amorphous In-Ga-Zn-O (In:Ga:Zn = 10:1:1), O atom (bonded to 2 In and 1 Ga; 2.67 Å from the defect) at interstitial H (charge -1; as H on metal; nearest metals In at 1.8 Å, In at 1.9 Å, Ga at 3.1 Å, Ga at 3.3 Å and In at 3.3 Å)
functional: LAK on r²SCAN geometries
remark: such values missed their lab check; a learned potential made the glass; usually not the lowest form at this charge; includes a lasting rearrangement of the glass
quadrupole coupling C_Q of ¹⁷O: 4.29 MHz

amorphous In-Ga-Zn-O (In:Ga:Zn = 2:2:1), O atom (bonded to 3 In and 1 Ga at 1.88 to 2.61 Å), undefected host, quenched structure no. 1
functional: HSE06 on r²SCAN geometries
remark: such values missed their lab check; a learned potential made the glass
quadrupole coupling C_Q of ¹⁷O: -3.81 MHz

amorphous In-Ga-Zn-O (In:Ga:Zn = 1:2:1), O atom (bonded to 3 Ga at 1.86 to 1.89 Å), undefected host, quenched structure no. 4
functional: r²SCAN with semicore states
remark: such values missed their lab check; a learned potential made the glass
quadrupole coupling C_Q of ¹⁷O: 6.06 MHz

amorphous In-Ga-Zn oxide (In:Ga:Zn = 1:4:1), O atom (bonded to 1 In and 2 Ga at 1.81 to 2.12 Å), defect-free, quenched sample 2
functional: HSE06 on r²SCAN geometries
remark: such values missed their lab check; a learned potential made the glass
quadrupole coupling C_Q of ¹⁷O: 5.53 MHz

amorphous Ga-Zn oxide (Ga:Zn = 1:2), O atom (bonded to 1 Ga and 3 Zn at 1.93 to 2.15 Å), defect-free, quenched sample 2
functional: LAK on r²SCAN geometries
remark: such values missed their lab check; a learned potential made the glass
quadrupole coupling C_Q of ¹⁷O: 1.34 MHz

amorphous InGaZnO4 of low density (5.24 g/cm³), O atom (bonded to 2 In and 1 Ga at 1.83 to 2.21 Å), defect-free, quenched sample 7
functional: HSE06 on r²SCAN geometries
remark: such values missed their lab check; a learned potential made the glass
quadrupole coupling C_Q of ¹⁷O: 5.88 MHz

indium gallium oxide (amorphous, 1 In per 2 Ga), O atom (bonded to 2 In and 2 Ga at 1.93 to 2.26 Å), undefected host, quenched structure no. 2
functional: r2SCAN
remark: such values missed their lab check; a learned potential made the glass
quadrupole coupling C_Q of ¹⁷O: 2.18 MHz
field-gradient asymmetry η: 0.44

indium zinc oxide (amorphous, 1 In per 1 Zn), O atom (bonded to 4 Zn at 1.90 to 2.10 Å), undefected host, quenched structure no. 1
functional: HSE06 on r²SCAN geometries
remark: such values missed their lab check; a learned potential made the glass
quadrupole coupling C_Q of ¹⁷O: -2.01 MHz

amorphous In-Ga-Zn-O (In:Ga:Zn = 5:1:6), O atom (bonded to 1 In, 1 Ga and 1 Zn at 1.82 to 2.12 Å), undefected host, quenched structure no. 4
functional: r²SCAN with semicore states
remark: such values missed their lab check; a learned potential made the glass
quadrupole coupling C_Q of ¹⁷O: 4.89 MHz

am-Ga2O3, O atom (bonded to 3 Ga at 1.87 to 2.08 Å), undefected host, quenched structure no. 4
functional: r²SCAN with semicore states
remark: such values missed their lab check; a learned potential made the glass; the sign means little, as η is near 1
quadrupole coupling C_Q of ¹⁷O: -4.40 MHz

amorphous In-Ga-Zn oxide (In:Ga:Zn = 4:2:3), O atom (bonded to 4 In at 2.12 to 2.37 Å), defect-free, quenched sample 1
functional: r²SCAN with semicore states
remark: such values missed their lab check; a learned potential made the glass
quadrupole coupling C_Q of ¹⁷O: -1.89 MHz

amorphous In-Ga-Zn-O (In:Ga:Zn = 3:1:1), O atom (bonded to 2 In and 1 Ga; 3.95 Å from the defect) at an O vacancy holding two H (charge +2; as one H on metal and a hydroxyl; the missing O was bonded to 3 In and 1 Ga; nearest metals Ga at 1.7 Å, In at 2.3 Å, In at 2.6 Å, In at 2.9 Å and In at 3.3 Å)
functional: LAK on r²SCAN geometries
remark: such values missed their lab check; a learned potential made the glass
quadrupole coupling C_Q of ¹⁷O: 4.84 MHz

amorphous In-Ga-Zn-O (In:Ga:Zn = 1:1:4), O atom (bonded to 2 In and 1 Zn; to 2 In and 2 Zn without the defect; 2.13 Å from the defect) at an O vacancy (charge +2; the missing O was bonded to 1 In and 3 Zn; nearest metals In at 1.6 Å, Zn at 2.5 Å, Zn at 2.5 Å, Zn at 2.7 Å and Ga at 3.0 Å)
functional: r2SCAN
remark: such values missed their lab check; a learned potential made the glass; the sign means little, as η is near 1
quadrupole coupling C_Q of ¹⁷O: 6.49 MHz
field-gradient asymmetry η: 0.94

amorphous In-Ga-Zn oxide (In:Ga:Zn = 2:1:2), O atom (bonded to 2 In and 1 Zn; 3.02 Å from the defect) at interstitial H (charge -1; as H on metal; nearest metals Zn at 1.6 Å, In at 2.1 Å, Zn at 2.5 Å, Ga at 2.5 Å and Zn at 3.2 Å)
functional: LAK on r²SCAN geometries
remark: such values missed their lab check; a learned potential made the glass; usually not the lowest form at this charge; includes a lasting rearrangement of the glass
quadrupole coupling C_Q of ¹⁷O: 3.75 MHz

indium zinc oxide (amorphous, 1 In per 3 Zn), O atom (bonded to 2 In and 3 Zn at 2.00 to 2.39 Å), undefected host, quenched structure no. 2
functional: r²SCAN with semicore states
remark: such values missed their lab check; a learned potential made the glass
quadrupole coupling C_Q of ¹⁷O: -2.42 MHz

amorphous In-Ga-Zn oxide (In:Ga:Zn = 3:2:1), O atom (bonded to 3 In and 1 Ga; 3.19 Å from the defect) at an O vacancy (charge +2; the missing O was bonded to 2 In and 1 Ga; nearest metals In at 2.0 Å, In at 2.4 Å, Ga at 2.6 Å, Ga at 3.0 Å and Ga at 3.4 Å)
functional: HSE06 on r²SCAN geometries
remark: such values missed their lab check; a learned potential made the glass
quadrupole coupling C_Q of ¹⁷O: -4.15 MHz

amorphous In-Ga-Zn oxide (In:Ga:Zn = 4:1:1), O atom (bonded to 3 In and 1 Zn; 2.61 Å from the defect) at an O vacancy holding one H (charge -1; as H on metal; the missing O was bonded to 2 In, 1 Ga and 1 Zn; nearest metals Zn at 1.8 Å, In at 1.8 Å, Zn at 2.5 Å, In at 2.7 Å and In at 3.5 Å)
functional: r2SCAN
remark: such values missed their lab check; a learned potential made the glass; it may ionize in a larger cell; metals trap two of the electrons, and in HSE06 such forms are almost never as stable as charge +1
quadrupole coupling C_Q of ¹⁷O: 2.38 MHz
field-gradient asymmetry η: 0.34

indium zinc oxide (amorphous, 5 In per 1 Zn), O atom (of a hydroxyl; neighbours Zn at 2.01 Å (which has 4 O), In at 2.12 Å (5 O); H at 0.971 Å; 0.97 Å from the defect) at interstitial H (charge -1; as a hydroxyl; nearest metals Zn at 2.4 Å, Zn at 2.5 Å, In at 2.7 Å, In at 2.7 Å and In at 3.5 Å)
functional: HSE06 on r²SCAN geometries
remark: such values missed their lab check; a learned potential made the glass; it may ionize in a larger cell; metals trap two of the electrons, and in HSE06 such forms are almost never as stable as charge +1; includes a lasting rearrangement of the glass
quadrupole coupling C_Q of ¹⁷O: -6.68 MHz
field-gradient asymmetry η: 0.53

amorphous In-Ga-Zn-O (In:Ga:Zn = 1:1:2), O atom (bonded to 1 Ga and 3 Zn at 1.83 to 2.27 Å), undefected host, quenched structure no. 4
functional: LAK on r²SCAN geometries
remark: such values missed their lab check; a learned potential made the glass
quadrupole coupling C_Q of ¹⁷O: -2.34 MHz

amorphous In-Ga-Zn-O (In:Ga:Zn = 1:3:2), O atom (bonded to 2 Ga and 1 Zn; 3.11 Å from the defect) at interstitial H (charge -1; as H on metal; nearest metals In at 1.8 Å, Zn at 2.0 Å, In at 2.8 Å, Ga at 2.9 Å and Zn at 3.2 Å)
functional: r2SCAN
remark: such values missed their lab check; a learned potential made the glass; usually not the lowest form at this charge
quadrupole coupling C_Q of ¹⁷O: 4.29 MHz
field-gradient asymmetry η: 0.75

gallium zinc oxide (amorphous, 1 Ga per 5 Zn), O atom (bonded to 1 Ga and 3 Zn; 3.39 Å from the defect) at an O vacancy (charge +2; the missing O was bonded to 4 Zn; nearest metals Zn at 1.9 Å, Zn at 2.4 Å, Zn at 2.7 Å, Zn at 2.8 Å and Ga at 3.1 Å)
functional: LAK on r²SCAN geometries
remark: such values missed their lab check; a learned potential made the glass; includes a lasting rearrangement of the glass
quadrupole coupling C_Q of ¹⁷O: 2.03 MHz

indium gallium oxide (amorphous, 2 In per 1 Ga), O atom (bonded to 2 In and 1 Ga at 1.83 to 2.22 Å), undefected host, quenched structure no. 1
functional: LAK on r²SCAN geometries
remark: such values missed their lab check; a learned potential made the glass
quadrupole coupling C_Q of ¹⁷O: 4.38 MHz

amorphous In-Ga-Zn-O (In:Ga:Zn = 2:1:1), O atom (bonded to 3 In and 1 Ga; 2.57 Å from the defect) at an O vacancy holding two H (charge +2; as one H on metal and a hydroxyl; the missing O was bonded to 4 In; nearest metals In at 2.0 Å, In at 2.3 Å, In at 2.4 Å, In at 2.7 Å and In at 3.6 Å)
functional: HSE06 on r²SCAN geometries
remark: such values missed their lab check; a learned potential made the glass
quadrupole coupling C_Q of ¹⁷O: -2.46 MHz

gallium zinc oxide (amorphous, 5 Ga per 1 Zn), O atom (bonded to 2 Ga and 1 Zn; 2.88 Å from the defect) at interstitial H (charge -1; as H on metal; nearest metals Ga at 1.5 Å, Ga at 2.0 Å, Ga at 3.2 Å, Zn at 3.3 Å and Ga at 3.6 Å)
functional: r2SCAN
remark: such values missed their lab check; a learned potential made the glass; usually not the lowest form at this charge; includes a lasting rearrangement of the glass
quadrupole coupling C_Q of ¹⁷O: 4.38 MHz
field-gradient asymmetry η: 0.45